DFT results

formula	case	theory	remark	highest occupied level of the slab's upper half (relative to vacuum) [eV]	lowest unoccupied level of the slab's upper half (relative to vacuum) [eV]
initially clean InP(110) after adsorption of 1.4 N atoms per nm²	lateral cell area of 1.47 nm²	r²SCAN+rVV10	a rebuilt layer, which a real surface needn't reach; this coverage is unstable against its neighbours, or a lower structure was missed; this method missed its lab check on level shifts	-5.73	-4.23